DFT results

low-density amorphous InGaZnO4 (4.75 g/cm³), In atom (bonded to 6 O at 2.15 to 2.27 Å), pristine, quenched model 1 / r2SCAN with semicore states (remark: such values missed their lab check, which had only other elements; a learned potential made the glass) / C_Q(¹¹⁵In) 179 MHz